{"formula": "gaseous Mg(SiH3)2", "case": "name: bis(silyl)magnesium", "xc": "ωB97M-V//ωB97X-D3(BJ)", "Mg 3s share of the extra electron's orbital in the relaxed anion [%]": 43, "Si 3p share of the extra electron's orbital in the relaxed anion [%]": 16, "Si 3s share of the extra electron's orbital in the relaxed anion [%]": 9, "H 1s share of the extra electron's orbital in the relaxed anion [%]": 4, "share of the extra electron's orbital in the relaxed anion that lies outside the free atoms' occupied shells [%]": 29, "root-mean-square radius of the extra electron's orbital in the relaxed anion [Å]": 2.7}